Computed values

Task: estimate the PET-OMAD-S+D3(BJ) (machine-learned potential) result for In3Se2S (Cm) (remark: without LO-TO splitting).
Answer: highest phonon wavenumber at q = 0 (without LO–TO splitting) 296 cm-1

Task: estimate the Stillinger-Weber (force field) result for ordered Cd0.8Zn0.2S0.6Se0.4 (Imm2) (remark: without LO-TO splitting).
Answer: highest phonon wavenumber at q = 0 (without LO–TO splitting) 424 cm-1

Task: estimate the GGA-PBE result for ordered YSc0.5In0.5N2 (R-3m) (remark: without LO-TO splitting).
Answer: highest phonon wavenumber at q = 0 (without LO–TO splitting) 569 cm-1

Q: What does SevenNet-l3i5 (machine-learned potential) give for KLaHf2O6 (I-42m) (remark: without LO-TO splitting)?
A: The highest phonon wavenumber at q = 0 (without LO–TO splitting) is 781 cm-1.

Q: What does PET-OMat-S (machine-learned potential) give for ordered Sc0.8In0.2N (I4/m) (remark: without LO-TO splitting)?
A: The highest phonon wavenumber at q = 0 (without LO–TO splitting) is 537 cm-1.

Task: estimate the GGA-PBEsol result for MgLuYAl (F-43m) (remark: without LO-TO splitting).
Answer: highest phonon wavenumber at q = 0 (without LO–TO splitting) 243 cm-1

Task: estimate the PBE+D3(BJ) result for Ge5SiAsP5 (Cm) (remark: without LO-TO splitting).
Answer: highest phonon wavenumber at q = 0 (without LO–TO splitting) 473 cm-1

Task: estimate the SevenNet-l3i5 (machine-learned potential) result for Ti2NbCN2 (Immm) (remark: without LO-TO splitting).
Answer: highest phonon wavenumber at q = 0 (without LO–TO splitting) 677 cm-1